DFT results

Q: What does r2SCAN give for the point defect Si_V (q = 0) in monoclinic MgO5SiV [Cc] (32-atom host supercell)?
A: The average outward displacement of the defect's nearest neighbors is -0.154 angstrom and the maximum atomic displacement in the host lattice is 0.620 angstrom.